Calculated properties

A titanium-on-manganese substitution (Ti_Mn) in MoMnFeAl (space group F-43m) (site fraction 1/8) was studied in r2SCAN, where its density of states within about 0.4 eV of the Fermi level equals 0.777 states/eV per atom, its spin polarisation near the Fermi level equals -29.64 %, its net spin moment of the cell equals 37.17 μB and its largest spin moment on one atom equals 3.355 μB.

BaCaLaN2 (space group P2/m) was studied in r2SCAN+rVV10 (remark: doubtful: it includes the strain energy of another functional's geometry), where its energy of formation equals -1.1 eV per atom.

A (010)-oriented film of BeHg4Te5 (roughly 9 angstroms thick, using the ordered phase's crystallographic axes, outermost tellurium atoms replaced by sulfur) was studied in WC, where its ionization potential equals 5.4 eV.

CaMg2Ir (space group Cmcm) was studied in optB88-vdW, where its density of states within about 0.4 eV of the Fermi level equals 0.425 states/eV per atom.

Within HISS+SOC, a platinum-on-nickel substitution (Pt_Ni) in a sheet of NiS2 (site fraction 1/8) is found to have an electron affinity of 3.7 eV.

Within PET-OMat-S (machine-learned potential), Sc3As2S (space group C2/c) is found to have an energy of formation of -1.6 eV per atom.

Within HSE06, a neutral sulfur-site vacancy (V_S) (site 1 of 3) in MgAg2GeS4 (space group Pmn2_1) (cell size N_atoms = 32) is found to have a calculated widest gap near the Fermi level of 2.425 eV and a calculated gap between filled and empty levels of 2.425 eV.

Within SOGGA, La6BiSe5 (space group C2/m) is found to have a density of states within about 0.4 eV of the Fermi level of 0.578 states/eV per atom.

A molybdenum-on-tantalum substitution (Mo_Ta) in wolframite-type ScTaO4 (site fraction 1/4) was studied in r2SCAN (remark: doubtful: two programs disagree under PBEsol), where its largest spin moment on one atom equals 0.828 μB.

The (110) surface of CdBiS2Cl (space group C2/m) (11.3 Å film) was studied in HSE06, where its calculated band gap equals 3.0 eV.

CeGaO3 (space group R-3c) was studied in r2SCAN, where its largest spin moment on one atom equals 0.972 μB and its median energy of the optical transitions equals 8.815 eV.

Within PET-OMat-S (machine-learned potential), Au substituting for Ir in A15 V3Ir (space group Pm-3n) (1 in 8) is found to have a substitution energy of 1.7 eV.

Within r2SCAN, a cobalt-on-nickel substitution (Co_Ni) (6-fold site) in Ti4Ni7Ge6 (space group Im-3m) (site fraction 1/14) is found to have a density of states within about 0.4 eV of the Fermi level of 0.856 states/eV per atom.

Co substituting for Cr in YbCr4Al8 (space group I4/mmm) (25% Co) was studied in PBEsol, where its lattice constant a equals 8.747 Å, its lattice constant c equals 5.051 Å, its mean distance from the doped site to its 10 nearest neighbours equals 2.562 Å and its change in volume per atom equals -0.890 %.

The (001) surface of IrGa2O6 (space group Pnnm) (12.5 Å film) was studied in PBEsol, where its surface energy equals 1.5 J/m².

Within PBEsol, the (110) surface of TiVRuSn (space group F-43m) (11.1 Å film) is found to have a density of states within about 0.2 eV of the Fermi level of 0.753 states/eV per atom, a spin polarisation near the Fermi level of 30.15 % and a largest spin moment on one atom of 2.290 μB.